Relaxed structures from a DFT study of K on In's site in InAlP2 (P-4m2)

They can include metastable forms and reference structures, such as a clean host or a free molecule. Learned potentials proposed many of the starting structures, and made any amorphous part.

A periodic cell (Al24In23KP48, atomic moments summing to 1 μB), relaxed in r2SCAN:
96
Lattice="0 8.0328 11.3876 8.0328 -12.0491 0 8.0328 12.0491 0" pbc="T T T"
In 4.005 -4 0.007
In 8.031 -3.982 0.005
In 12.053 -4.014 0.001
In 7.971 0.007 0.007
In 11.939 -0.024 0.021
K 15.575 0.384 0.049
In 4.019 4.018 0.009
In 8.027 4.029 0.002
In 12.046 4.03 0
In 8.052 8.099 0.055
P 4.032 1.997 1.538
P 8.036 2.014 1.543
P 12.069 2.01 1.542
P 8.028 6.029 1.546
P 8.035 -5.981 1.569
P 4.004 -1.996 1.553
P 8.034 -1.992 1.566
P 12.071 -2.018 1.569
P 4.019 6.029 1.554
P 12.043 6.029 1.552
P 8.043 10.03 1.632
P 8.071 -9.586 1.928
Al 6.008 -1.995 2.841
Al 6.03 2.007 2.84
Al 10.038 1.996 2.836
Al 10.027 6.022 2.846
Al 6.009 -6.007 2.853
Al 10.054 -6.006 2.862
Al 10.049 -2.004 2.855
Al 2.122 2.041 2.946
Al 6.029 6.022 2.853
Al 6.075 9.998 2.869
Al 10.02 10.015 2.852
Al 14.002 2.055 2.956
P 6.019 -4.002 4.141
P 2.008 -0.005 4.146
P 6.029 0.009 4.142
P 10.055 0.006 4.144
P 14.064 -0.004 4.139
P 6.029 4.008 4.139
P 10.021 3.999 4.122
P 10.042 -4.005 4.157
P 2.052 4.064 4.204
P 14.026 4.068 4.204
P 6 8.006 4.176
P 10.048 8.012 4.158
In 8.022 -4.014 5.693
In 4.012 0.041 5.675
In 8.041 0.01 5.685
In 12.064 0.009 5.695
In 0.01 4.021 5.709
In 4.065 4.035 5.738
In 8.028 4.015 5.695
In 11.989 3.996 5.702
In 4.008 8.024 5.729
In 8.03 8.023 5.69
In 12.045 8.024 5.69
In 8.036 12.061 5.697
P 8.043 -6.023 7.242
P 8.046 -1.997 7.228
P 8.039 2.009 7.247
P 8.018 6.02 7.249
P 12 6.006 7.222
P 8.019 10.039 7.235
P 4.025 10.059 7.232
P 12.001 10.067 7.197
P 4.026 2.011 7.266
P 12.049 2.006 7.26
P 4.016 6.023 7.275
P 8.038 14.061 7.254
Al 5.996 -1.937 8.426
Al 10.065 -2.063 8.541
Al 10.042 2.005 8.549
Al 14.038 5.914 8.452
Al 10.012 6.017 8.547
Al 6.015 10.036 8.542
Al 10.014 10.055 8.535
Al 6.035 2.013 8.55
Al 6.017 6.033 8.56
Al 2.013 6.067 8.576
Al 6.03 14.058 8.553
Al 10.042 14.075 8.559
P 13.584 8.011 9.441
P 6.031 -0.013 9.842
P 10.06 -0.017 9.822
P 1.998 4.03 9.846
P 6.025 4.016 9.848
P 10.04 4.014 9.845
P 1.937 8.04 9.806
P 5.981 8.039 9.848
P 9.967 8.038 9.826
P 6.024 12.046 9.837
P 10.04 12.053 9.841
P 14.077 4.005 9.86
In 3.904 8.023 11.342
In 8.065 0.08 11.36

A periodic cell (Al24In23KP48, atomic moments summing to 1 μB), relaxed in r2SCAN:
96
Lattice="0 8.0328 11.3876 8.0328 -12.0491 0 8.0328 12.0491 0" pbc="T T T"
In 8.033 -3.977 0.002
In 12.066 -4 0.003
In 4.118 -0.027 0.02
In 8.087 0.012 0.003
K 0.475 0.405 0.03
In 4.019 4.025 0
In 8.035 4.033 0
In 12.049 4.016 0.009
In 8.017 8.112 0.05
P 3.992 2.007 1.544
P 8.028 2.017 1.544
P 12.028 1.989 1.533
P 4.019 6.028 1.549
P 8.037 6.038 1.539
P 8.031 -5.97 1.573
P 3.992 -2.022 1.564
P 8.033 -1.988 1.563
P 12.06 -1.995 1.55
P 12.045 6.027 1.553
P 8.021 10.054 1.615
P 7.993 -9.573 1.936
Al 6.013 -2.005 2.848
Al 10.056 -1.994 2.84
Al 6.022 1.995 2.835
Al 10.03 2.006 2.84
Al 6.035 6.025 2.839
Al 10.032 6.025 2.85
Al 6.046 10.019 2.843
Al 6.006 -6.004 2.864
Al 10.055 -6.003 2.855
Al 13.938 2.041 2.939
Al 9.983 10.007 2.862
Al 2.062 2.058 2.963
P 10.05 -4 4.144
P 2.004 0 4.142
P 6.015 0.003 4.139
P 10.036 0.009 4.141
P 14.057 -0.001 4.138
P 6.045 4.003 4.117
P 10.035 4.009 4.136
P 6.021 -4.002 4.155
P 2.041 4.073 4.208
P 14.017 4.061 4.2
P 6.021 8.014 4.152
P 10.063 8.011 4.166
In 8.042 -4.018 5.691
In 4.007 0.006 5.692
In 8.024 0.003 5.686
In 12.057 0.044 5.668
In 4.08 3.997 5.698
In 8.037 4.013 5.693
In 12 4.035 5.734
In 16.053 4.019 5.708
In 4.027 8.021 5.689
In 8.037 8.024 5.687
In 12.052 8.027 5.721
In 8.029 12.061 5.694
P 8.018 -6.026 7.238
P 8.018 -2.006 7.23
P 8.025 2.005 7.245
P 4.062 6 7.225
P 8.04 6.019 7.245
P 8.044 10.039 7.231
P 4.066 10.072 7.189
P 12.036 10.058 7.229
P 4.015 2.003 7.255
P 12.036 2.013 7.263
P 12.039 6.026 7.266
P 8.029 14.058 7.252
Al 10.071 -1.938 8.418
Al 2.021 5.908 8.446
Al 5.992 -2.073 8.539
Al 6.02 1.999 8.547
Al 10.025 2.011 8.549
Al 6.047 6.019 8.548
Al 10.043 10.034 8.541
Al 6.046 10.053 8.532
Al 10.039 6.032 8.557
Al 14.042 6.062 8.565
Al 6.02 14.073 8.554
Al 10.033 14.051 8.553
P 2.48 8.004 9.434
P 6.009 -0.024 9.823
P 10.034 -0.016 9.842
P 6.024 4.012 9.84
P 10.044 4.016 9.848
P 14.072 4.028 9.838
P 6.09 8.041 9.827
P 10.078 8.038 9.846
P 14.124 8.028 9.8
P 10.044 12.042 9.84
P 6.024 12.051 9.836
P 1.99 4.001 9.852
In 12.156 8.018 11.334
In 8.002 0.096 11.365
In 4.011 4.014 11.385

A periodic cell (Al12In11KP24, atomic moments summing to 1 μB), relaxed in r2SCAN with forces of up to 0.14 eV/Å left:
48
Lattice="-4.0164 -8.0328 -5.6938 4.0164 -8.0328 5.6938 -8.0328 4.0164 5.6938" pbc="T T T"
Al -5.953 -5.988 -2.844
P -1.978 -8.014 -1.559
P -1.967 -12.095 -1.53
P -6.004 -8.009 -1.549
P -6.023 -3.996 -1.534
P -1.988 -3.98 -1.546
In -8.09 -3.982 -0.057
K -0.389 -0.389 -0.075
In -3.993 -12.054 0.004
In -8.004 -8.01 0.002
In -3.98 -8.023 -0.016
In -4.011 -4.008 -0.014
P -0.025 -10.099 1.47
P -3.98 -10.023 1.506
P -8.015 -5.991 1.53
P -4.014 -6.013 1.533
P -0.032 -6.02 1.493
P -8.024 -2.002 1.546
P -3.988 -2.002 1.543
P 0.041 -14.078 1.639
P 0.036 -2.431 1.924
Al -5.967 -10.078 2.826
Al -1.998 -10.064 2.826
Al -6.019 -6.024 2.835
Al -2.028 -6.018 2.837
Al -10.027 -1.987 2.844
Al -6.017 -1.988 2.83
Al -9.916 -6.041 2.938
Al -2.063 -2.025 2.955
P 1.54 -8.022 3.702
P -6.008 -12.035 4.055
P -6.022 -8.046 4.103
P -2.047 -8.038 4.104
P -6.007 -4.006 4.116
P -5.973 0.037 4.106
P -2.027 -4.054 4.188
In -7.989 -0.017 5.619
In -7.986 -8.187 5.703
In -4.038 -8.042 5.679
In -0.066 -8.027 5.687
In -8.008 -4.043 5.669
In -4.043 -4.029 5.72
P -3.98 -6.04 7.239
P 0.074 -6.042 7.212
P -3.986 -1.996 7.221
Al -6.044 -6.116 8.402
Al -6.029 -1.914 8.415
Al -1.922 -5.957 8.514

A periodic cell (Al24In23KP48, atomic moments summing to 1 μB), relaxed in r2SCAN:
96
Lattice="0 8.0328 11.3876 8.0328 -12.0491 0 8.0328 12.0491 0" pbc="T T T"
In 8.06 -8.114 0.038
In 4.018 -4.019 0.005
In 8.038 -4.038 0.011
K 15.617 -0.418 0.001
In 11.953 0.015 0.015
P 8.04 -6.051 1.54
P 4.033 -1.994 1.532
P 8.044 -2.02 1.549
P 12.069 -2.016 1.543
P 4.008 1.992 1.538
P 8.034 1.984 1.538
P 4.015 6.01 1.543
P 12.056 6.012 1.541
P 8.048 -10.058 1.601
P 12.076 2.015 1.552
P 8.031 5.971 1.55
P 8.066 9.585 1.929
Al 6.034 -6.034 2.838
Al 10.038 -6.029 2.848
Al 6.03 -2.008 2.837
Al 10.047 -2.012 2.85
Al 1.988 2.034 2.833
Al 6.015 1.992 2.819
Al 10.044 1.99 2.823
Al 14.117 2.038 2.843
Al 6.012 5.998 2.844
Al 10.051 5.998 2.836
Al 10.153 10.016 2.939
Al 5.965 9.995 2.96
P 6.032 -4.021 4.127
P 10.049 -4.02 4.142
P 2.01 0.016 4.136
P 6.031 -0.002 4.13
P 10.057 -0.001 4.133
P 14.067 0.011 4.136
P 6.031 3.989 4.125
P 10.025 3.99 4.12
P 2.034 4.025 4.151
P 14.049 4.027 4.155
P 5.993 7.969 4.198
P 10.069 7.977 4.179
In 8.031 -4.02 5.686
In 4.014 0.036 5.663
In 8.043 0.006 5.675
In 12.066 0.006 5.687
In 0.014 4.014 5.673
In 4.037 4.005 5.686
In 8.027 4.001 5.687
In 12.028 3.974 5.66
In 3.985 8.01 5.745
In 8.036 8.013 5.705
In 12.084 8.011 5.702
In 8.039 12.044 5.69
P 8.05 -6.037 7.228
P 8.05 -2.001 7.216
P 4.026 2.007 7.249
P 8.041 2.001 7.243
P 4.034 5.982 7.245
P 8.026 6.003 7.245
P 12.007 5.977 7.208
P 8.027 10.033 7.232
P 4.024 10.057 7.226
P 12.015 10.063 7.187
P 8.04 14.059 7.234
P 12.054 2.004 7.251
Al 6.012 -1.903 8.431
Al 14.037 5.942 8.427
Al 10.062 -2.044 8.54
Al 6.035 2.009 8.544
Al 10.043 1.988 8.548
Al 10.022 6.004 8.543
Al 2.039 6.075 8.538
Al 6.017 10.027 8.532
Al 10.029 10.045 8.524
Al 6.037 14.043 8.534
Al 10.045 14.058 8.534
Al 6.022 6.021 8.552
P 13.59 8.051 9.431
P 6.053 0.007 9.842
P 10.038 -0.019 9.828
P 2.025 4.03 9.817
P 6.032 4.01 9.846
P 10.045 4.002 9.84
P 14.066 4.015 9.836
P 1.964 8.038 9.773
P 5.991 8.028 9.836
P 9.983 8.028 9.815
P 6.023 12.037 9.828
P 10.046 12.044 9.826
In 3.915 8.044 11.327
In 12.051 3.998 11.386
In 7.983 8.012 11.379
In 4.008 12.029 11.379
In 8.032 12.009 11.366
In 12.061 12.042 11.368
In 8.065 15.98 11.36

A periodic cell (Al24In23KP48, charge +2, atomic moments summing to 1 μB), relaxed in r2SCAN:
96
Lattice="0 8.0328 11.3876 8.0328 -12.0491 0 8.0328 12.0491 0" pbc="T T T"
In 3.98 -4.022 0.03
In 12.07 -4.027 0.028
In 8.017 -0.045 0.021
In 4.046 4.027 0.012
In 12.012 4.029 0.007
K 7.994 12.426 0.834
P 3.995 -1.989 1.53
P 12.052 -1.995 1.533
P 3.988 2.025 1.543
P 12.049 2.028 1.547
P 8.027 -2.135 1.555
P 8.023 1.969 1.573
P 4.006 6.017 1.567
P 8.024 5.958 1.554
P 12.035 6.018 1.565
P 8.018 -6.611 1.819
P 8.026 9.637 1.774
P 8.018 -8.903 1.902
Al 5.993 -2.028 2.83
Al 10.053 -2.028 2.838
Al 6.001 2.008 2.846
Al 10.034 2.006 2.854
Al 6.017 6.01 2.852
Al 10.025 6.01 2.856
Al 5.962 10.018 2.898
Al 10.085 10.034 2.896
Al 5.934 -6.074 2.952
Al 10.104 -6.067 2.953
Al 2.097 2.266 2.954
Al 13.942 2.256 2.951
P 1.931 0.103 4.045
P 14.115 0.09 4.036
P 6.016 -4.024 4.13
P 10.034 -4.023 4.14
P 6.012 -0.011 4.104
P 10.034 -0.013 4.112
P 6.025 4.014 4.155
P 10.024 4.013 4.16
P 6.009 8.003 4.174
P 10.034 8.012 4.168
P 2.106 4.111 4.371
P 13.949 4.093 4.367
In 3.976 0.02 5.616
In 12.074 0.009 5.613
In 8.022 -4.022 5.685
In 8.018 0.009 5.652
In 8.022 4.03 5.7
In 4.001 7.988 5.714
In 8.023 8.015 5.717
In 12.05 7.997 5.699
In 8.021 12.059 5.688
In 11.929 4.038 5.826
In 4.124 4.052 5.826
In 8.025 16.077 5.772
P 8.026 -1.989 7.189
P 3.993 1.976 7.229
P 8.025 2.003 7.222
P 12.059 1.965 7.229
P 4.037 10.045 7.179
P 8.024 10.039 7.227
P 12.003 10.045 7.172
P 8.026 -6.005 7.261
P 4.022 6.048 7.343
P 8.021 6.021 7.285
P 12.017 6.059 7.33
P 8.028 14.04 7.258
Al 5.997 -2.043 8.437
Al 10.049 -2.046 8.451
Al 5.998 1.985 8.475
Al 10.052 1.997 8.475
Al 6.012 10.03 8.523
Al 10.03 10.031 8.527
Al 6.019 14.033 8.538
Al 10.033 14.039 8.545
Al 1.972 6.044 8.575
Al 6.027 6.046 8.601
Al 14.069 6.024 8.557
Al 10.014 6.05 8.598
P 5.895 -0.028 9.723
P 10.169 -0.013 9.718
P 2.014 4.004 9.825
P 5.971 3.957 9.831
P 10.079 3.967 9.835
P 14.032 3.994 9.816
P 14.123 8.048 9.768
P 1.879 8.062 9.796
P 6.024 12.029 9.827
P 10.031 12.031 9.83
P 5.994 8.051 9.877
P 10.05 8.052 9.881
In 8.035 -0.051 10.914
In 8.023 4.011 11.258
In 3.898 8.053 11.344
In 8.021 15.947 11.313
In 12.129 8.054 11.365
In 8.027 11.985 11.377

A periodic cell (Al24In23KP48, charge -1, atomic moments summing to 0.5 μB), relaxed in r2SCAN:
96
Lattice="0 8.0328 11.3876 8.0328 -12.0491 0 8.0328 12.0491 0" pbc="T T T"
In 8.046 -3.951 0
In 12.079 -3.993 0.002
In 4.022 4.027 0.005
In 12.061 4.03 0.007
In 8.044 8.119 0.039
K 8.243 -11.542 0.209
P 4.004 -1.993 1.549
P 4.011 1.997 1.53
P 8.041 2.027 1.54
P 12.049 2 1.529
P 8.049 6.045 1.538
P 8.045 -5.935 1.577
P 8.043 -1.967 1.562
P 12.072 -1.988 1.55
P 4.032 6.038 1.552
P 12.056 6.04 1.554
P 8.033 10.033 1.623
P 8.021 -9.433 2.023
Al 6.014 -1.988 2.837
Al 10.066 -1.984 2.841
Al 6.029 2.002 2.824
Al 10.045 2.011 2.834
Al 6.048 6.033 2.843
Al 6.065 10.008 2.846
Al 10.002 10.011 2.848
Al 6.017 -5.985 2.865
Al 10.07 -5.98 2.865
Al 13.955 2.068 2.946
Al 10.041 6.036 2.851
Al 2.1 2.084 2.964
P 2.008 0.013 4.13
P 6.028 0.014 4.138
P 10.054 0.02 4.143
P 14.074 0.009 4.123
P 6.06 4.006 4.112
P 10.044 4.014 4.128
P 6.028 -3.983 4.153
P 10.062 -3.98 4.157
P 2.07 4.094 4.22
P 14.018 4.082 4.211
P 6.016 8.015 4.168
P 10.077 8.022 4.17
In 8.038 -8.009 5.71
In 8.045 -4.007 5.701
In 4.012 0.021 5.682
In 8.039 0.004 5.69
In 12.078 0.041 5.674
In 4.108 4.024 5.715
In 8.048 4.021 5.692
In 11.999 4.043 5.737
In 4.029 8.033 5.726
In 8.045 8.031 5.684
In 12.065 8.036 5.726
In 8.04 12.07 5.691
P 8.041 -6.017 7.242
P 8.041 -1.994 7.236
P 8.038 2.013 7.247
P 4.067 6.007 7.241
P 8.05 6.027 7.246
P 8.049 10.048 7.229
P 4.063 10.091 7.205
P 12.043 10.076 7.224
P 4.032 2.011 7.254
P 12.048 2.022 7.263
P 12.046 6.029 7.265
P 8.04 14.069 7.25
Al 6.009 -2.062 8.525
Al 10.089 -2.036 8.483
Al 2.044 6.006 8.502
Al 14.06 6.061 8.55
Al 10.05 10.044 8.537
Al 6.045 10.052 8.533
Al 6.034 2.006 8.554
Al 10.041 2.007 8.555
Al 6.049 6.04 8.551
Al 10.048 6.042 8.555
Al 6.031 14.081 8.555
Al 10.049 14.069 8.552
P 2.181 8.008 9.626
P 6.03 -0.02 9.832
P 10.049 -0.024 9.832
P 2.007 4.02 9.837
P 6.035 4.024 9.842
P 10.057 4.024 9.844
P 14.084 4.036 9.838
P 10.062 8.048 9.845
P 14.083 8.03 9.766
P 6.067 8.052 9.838
P 6.03 12.059 9.836
P 10.053 12.053 9.838
In 4.006 8.015 11.324
In 12.141 8.022 11.324
In 8.036 0.132 11.368
In 4.014 4.035 11.386
In 8.064 8.06 11.382
In 8.041 12.076 11.386

A periodic cell (Al24In23KP48, charge -1, atomic moments summing to 0.5 μB), relaxed in r2SCAN:
96
Lattice="0 8.0328 11.3876 8.0328 -12.0491 0 8.0328 12.0491 0" pbc="T T T"
In 4.006 -4.011 0.014
In 8.033 -3.988 0.013
In 12.064 -4.013 0.015
In 8.031 -0.002 0.01
In 4.016 4.014 0.01
In 8.032 3.985 0.007
In 12.054 4.016 0.011
K 8.045 12.176 0.536
P 4.013 1.995 1.544
P 12.05 1.991 1.541
P 8.035 -5.984 1.571
P 4.005 -1.996 1.551
P 8.032 -1.998 1.573
P 12.056 -1.997 1.551
P 8.032 1.99 1.565
P 4.019 6.021 1.561
P 8.034 5.972 1.558
P 12.047 6.024 1.56
P 8.031 9.658 1.828
P 8.034 -9.492 1.94
Al 6.016 1.995 2.846
Al 10.046 1.992 2.847
Al 6.015 -6.006 2.867
Al 10.051 -6.003 2.869
Al 6.008 -2.006 2.851
Al 10.053 -2.005 2.852
Al 2.082 2.08 2.945
Al 13.982 2.076 2.935
Al 6.027 6.01 2.861
Al 10.037 6.008 2.862
Al 5.998 9.965 2.902
Al 10.062 9.965 2.906
P 1.997 -0.001 4.124
P 6.019 -0.001 4.149
P 14.07 -0.002 4.118
P 6.033 3.997 4.146
P 10.035 3.993 4.148
P 6.022 -4.005 4.161
P 10.045 -4.003 4.165
P 10.048 -0.001 4.152
P 2.056 4.078 4.227
P 14.016 4.071 4.222
P 5.975 7.978 4.216
P 10.093 7.975 4.215
In 8.032 -4.014 5.713
In 4.001 0.003 5.687
In 8.032 -0.006 5.699
In 12.069 0.006 5.686
In 0.001 4.036 5.723
In 4.071 4.029 5.747
In 8.034 4.012 5.707
In 12 4.03 5.745
In 8.034 8.016 5.696
In 8.033 12.05 5.693
In 3.99 8.003 5.763
In 12.079 8.004 5.76
P 8.031 -2 7.245
P 8.034 10.036 7.239
P 4.031 10.062 7.234
P 12.034 10.059 7.235
P 8.031 -6.02 7.261
P 4.016 1.997 7.258
P 8.033 2.004 7.256
P 12.047 2 7.258
P 4.026 6.002 7.298
P 8.032 6.016 7.265
P 12.037 6.004 7.295
P 8.033 14.055 7.25
Al 6.006 -2.06 8.536
Al 10.056 -2.054 8.532
Al 6.025 10.033 8.54
Al 10.039 10.035 8.543
Al 6.022 2 8.554
Al 10.042 2.004 8.555
Al 6.031 6.032 8.572
Al 10.031 6.033 8.572
Al 2.007 6.061 8.568
Al 14.053 6.061 8.569
Al 6.023 14.057 8.553
Al 10.039 14.058 8.556
P 6.017 -0.018 9.828
P 10.057 -0.015 9.824
P 2.007 4.018 9.839
P 14.062 4.014 9.838
P 1.982 8.04 9.777
P 14.096 8.036 9.784
P 6.026 12.04 9.84
P 10.043 12.042 9.845
P 6.024 4.011 9.852
P 10.044 4.013 9.856
P 6.025 8.04 9.858
P 10.038 8.04 9.859
In 8.039 0.079 11.335
In 3.94 8.026 11.322
In 12.127 8.023 11.319
In 8.034 16.019 11.385

A periodic cell (Al12In11KP24, charge -1, atomic moments summing to 0.5 μB), relaxed in r2SCAN with forces of up to 0.14 eV/Å left:
48
Lattice="-4.0164 -8.0328 -5.6938 4.0164 -8.0328 5.6938 -8.0328 4.0164 5.6938" pbc="T T T"
P -3.942 -6.066 -4.02
Al -5.933 -5.974 -2.815
Al -1.975 -5.96 -2.798
P -1.927 -12.085 -1.5
P -5.988 -8.01 -1.531
P -1.952 -7.995 -1.527
P -6.032 -3.979 -1.506
P -1.98 -3.933 -1.521
In -3.967 -12.047 0.003
In -7.998 -7.992 0.009
In -3.967 -8.014 0.003
In -8.109 -3.971 -0.021
In -4.006 -3.981 0.011
K -0.465 -0.396 0.016
P -0.025 -10.135 1.473
P -3.977 -10.023 1.531
P -0.001 -6.019 1.503
P -7.999 -5.984 1.56
P -3.989 -5.997 1.554
P -8.008 -1.977 1.574
P -3.957 -1.97 1.566
P 0.08 -2.398 1.924
Al -5.973 -10.06 2.84
Al -1.982 -10.049 2.839
Al -1.985 -6.009 2.848
Al -5.99 -1.969 2.847
Al -5.997 -6.006 2.852
Al -9.922 -6.032 2.959
Al -1.992 -2.038 2.957
P 1.589 -7.976 3.748
P -6.043 -12.016 4.103
P -6.016 -8.031 4.12
P -2.046 -8.027 4.126
P -5.997 -3.99 4.14
P -5.981 0.048 4.132
P -2.019 -4.052 4.214
In -7.977 -8.217 5.738
In -4.036 -8.019 5.695
In -0.041 -7.993 5.677
In -7.996 -4.058 5.717
In -4.03 -4.02 5.74
In -7.989 0.015 5.677
P 0.076 -6.017 7.249
P -3.981 -1.974 7.227
P -3.997 -6.022 7.265
Al -6.072 -6.034 8.447
Al -1.94 -5.942 8.539
Al -6.012 -1.915 8.458

A periodic cell (Al24In23KP48, charge -1, atomic moments summing to 0.5 μB), relaxed in r2SCAN:
96
Lattice="0 8.0328 11.3876 8.0328 -12.0491 0 8.0328 12.0491 0" pbc="T T T"
In 8.035 -8.089 0.023
In 4.011 -4.022 0.005
In 8.034 -4.032 0.011
In 12.055 -4.024 0.004
K 7.868 11.558 0.204
P 8.031 -6.032 1.548
P 4.017 -1.994 1.53
P 8.037 -2.015 1.549
P 12.064 -1.996 1.53
P 3.997 1.992 1.537
P 8.03 1.961 1.538
P 12.067 1.992 1.535
P 4.011 6.012 1.543
P 12.049 6.012 1.543
P 8.034 -10.016 1.591
P 8.027 5.924 1.564
P 8.049 9.442 2.02
Al 6.025 -6.028 2.85
Al 6.021 -2.01 2.838
Al 10.052 -2.009 2.838
Al 6.008 1.987 2.814
Al 10.051 1.985 2.811
Al 14.104 2.048 2.822
Al 1.961 2.051 2.82
Al 10.033 -6.026 2.85
Al 6.003 5.987 2.854
Al 10.053 5.991 2.85
Al 5.936 9.971 2.965
Al 10.145 9.994 2.954
P 6.021 -4.015 4.139
P 10.047 -4.013 4.14
P 1.995 0.019 4.116
P 6.021 -0.001 4.128
P 10.049 -0.001 4.128
P 14.066 0.006 4.114
P 6.025 3.98 4.13
P 10.027 3.978 4.121
P 2.03 4.03 4.156
P 14.029 4.026 4.156
P 5.975 7.954 4.222
P 10.085 7.965 4.207
In 8.031 -8.026 5.671
In 8.032 -4.014 5.696
In 3.993 0.023 5.66
In 8.035 -0.001 5.675
In 12.068 0.01 5.671
In 4.028 4.008 5.688
In 8.029 4.004 5.685
In 12.02 3.999 5.678
In 8.035 8.01 5.715
In 8.03 12.039 5.681
In 3.968 7.998 5.766
In 12.094 8.006 5.757
P 8.03 -6.035 7.228
P 8.031 -1.993 7.219
P 4.018 2.005 7.242
P 8.032 2.004 7.237
P 12.047 2.004 7.242
P 12.018 5.969 7.236
P 8.027 10.038 7.237
P 4.021 10.068 7.217
P 12.024 10.08 7.198
P 8.033 14.056 7.231
P 4.021 5.967 7.259
P 8.026 5.999 7.253
Al 5.999 -1.992 8.492
Al 10.045 -2.027 8.524
Al 6.024 2.004 8.544
Al 10.037 1.996 8.544
Al 10.033 6.017 8.549
Al 2.013 6.075 8.533
Al 14.031 6.056 8.501
Al 6.011 10.035 8.528
Al 10.04 10.036 8.525
Al 6.027 14.063 8.534
Al 10.038 14.062 8.534
Al 6.017 6.022 8.551
P 13.92 8.064 9.637
P 2 8.053 9.741
P 6.035 0 9.823
P 10.028 -0.008 9.822
P 2.006 4.032 9.83
P 6.026 4.012 9.843
P 10.042 4.007 9.842
P 14.063 4.034 9.834
P 6.011 8.031 9.832
P 10.018 8.03 9.828
P 6.018 12.048 9.825
P 10.044 12.046 9.825
In 3.932 8.048 11.311
In 12.082 8.05 11.313
In 8.014 8.006 11.363
In 3.997 12.032 11.375
In 8.03 11.981 11.366
In 12.063 12.033 11.374
In 8.041 15.931 11.369

A periodic cell (Al12In11KP24, charge +1, atomic moments summing to 0.5 μB), relaxed in r2SCAN with forces of up to 0.10 eV/Å left:
48
Lattice="-4.0164 -8.0328 -5.6938 4.0164 -8.0328 5.6938 -8.0328 4.0164 5.6938" pbc="T T T"
K -4.058 -7.631 -4.874
Al -6.133 -5.763 -2.753
Al -1.938 -5.769 -2.746
P -2.082 -12.133 -1.692
P -2.076 -7.992 -1.69
P -5.944 -7.936 -1.675
P -6.154 -3.918 -1.333
P -1.925 -3.942 -1.331
In -4.009 -8.034 -0.034
In -8.274 -3.994 0.013
In -4.032 -3.982 0.065
P -3.938 -10.058 1.481
P -8.025 -6.047 1.503
P -3.959 -6.038 1.509
P 0.037 -6.254 1.551
P -8.081 -1.982 1.569
P -4.03 -1.977 1.576
P -0.009 -2.381 1.741
P 0.037 -10.621 1.811
P -0.015 -12.907 1.881
Al -5.983 -6.044 2.735
Al -5.951 -10.157 2.758
Al -10.001 -6.065 2.799
Al -1.985 -6.064 2.839
Al -6.048 -2.013 2.833
Al -2.05 -10.08 2.936
Al -2.048 -2.038 2.881
P -5.856 -8.076 3.967
P -6.207 -12.043 4.123
P 2.133 -8.075 4.144
P -1.954 -8.043 4.143
P -5.987 -4.083 4.083
P -2.003 -4.061 4.142
P -5.999 -0.009 4.104
In -7.968 -8.158 5.187
In -8.051 -4.078 5.507
In 0.107 -8.039 5.645
In -3.961 0.003 5.601
In -3.965 -8.046 5.683
In -4.012 -4.068 5.693
In 0.018 -4.053 5.679
In -7.903 -0.167 5.733
P -4.008 -6.065 7.228
P 0.01 -6.027 7.236
P -3.951 -2.008 7.153
Al -2.015 -5.979 8.546
Al -5.939 -2.156 8.469
Al -5.906 -6.059 8.655

A periodic cell (Al24In23KP48, charge +1, atomic moments summing to 0.5 μB), relaxed in r2SCAN:
96
Lattice="0 8.0328 11.3876 8.0328 -12.0491 0 8.0328 12.0491 0" pbc="T T T"
In 3.982 -4.015 0.024
In 12.073 -4.019 0.023
In 8.021 -0.049 0.015
In 4.046 4.025 0.006
In 12.015 4.024 0.004
K 8.02 12.431 0.817
P 8.029 -2.139 1.549
P 4.011 -1.975 1.516
P 12.039 -1.979 1.516
P 3.997 2.02 1.533
P 12.038 2.015 1.531
P 8.021 5.967 1.531
P 8.023 1.968 1.556
P 4.001 6.019 1.562
P 12.038 6.021 1.557
P 8.019 -6.601 1.804
P 8.023 9.645 1.765
P 8.019 -8.893 1.882
Al 5.994 -2.03 2.828
Al 10.055 -2.032 2.835
Al 6.005 2.006 2.834
Al 10.031 2.006 2.84
Al 6.019 6.015 2.838
Al 10.02 6.018 2.838
Al 5.937 -6.068 2.948
Al 2.1 2.272 2.934
Al 13.938 2.262 2.926
Al 5.953 10.028 2.876
Al 10.09 10.047 2.869
Al 10.1 -6.062 2.954
P 1.933 0.112 4.029
P 14.117 0.101 4.016
P 6.018 -4.023 4.136
P 10.032 -4.02 4.146
P 6.019 -0.01 4.104
P 10.027 -0.013 4.107
P 6.025 4.014 4.137
P 10.021 4.014 4.139
P 10.035 8.024 4.146
P 6.01 8.011 4.155
P 2.101 4.109 4.364
P 13.954 4.095 4.356
In 3.974 0.01 5.608
In 12.078 0.008 5.598
In 8.021 -4.02 5.703
In 8.021 -0.018 5.671
In 8.021 4.025 5.685
In 4.01 7.99 5.711
In 8.025 8.024 5.701
In 12.038 8.002 5.699
In 8.022 12.075 5.671
In 4.127 4.055 5.812
In 11.926 4.052 5.811
In 8.022 16.104 5.785
P 8.024 -2.002 7.223
P 3.995 1.976 7.215
P 8.025 2.001 7.215
P 12.055 1.972 7.21
P 12.001 10.048 7.17
P 4.045 10.053 7.165
P 8.025 10.055 7.208
P 8.019 -5.99 7.286
P 4.023 6.042 7.328
P 8.016 6.018 7.258
P 12.006 6.056 7.313
P 8.026 14.05 7.254
Al 5.975 -2.113 8.477
Al 10.075 -2.1 8.476
Al 5.997 1.983 8.472
Al 10.056 1.995 8.467
Al 6.019 10.033 8.509
Al 10.025 10.034 8.516
Al 6.012 14.054 8.532
Al 10.038 14.056 8.537
Al 1.989 6.112 8.599
Al 6.03 6.051 8.579
Al 10.005 6.056 8.574
Al 14.045 6.105 8.591
P 5.886 -0.039 9.706
P 10.176 -0.02 9.702
P 2.021 4.026 9.812
P 5.974 3.964 9.822
P 10.078 3.972 9.822
P 14.025 4.021 9.803
P 6.022 12.04 9.811
P 10.033 12.041 9.819
P 1.874 8.074 9.864
P 6.022 8.052 9.858
P 10.023 8.051 9.861
P 14.171 8.058 9.861
In 8.032 -0.079 10.884
In 8.024 4 11.254
In 3.921 8.058 11.292
In 12.126 8.054 11.294
In 8.021 15.966 11.291
In 8.026 11.989 11.363
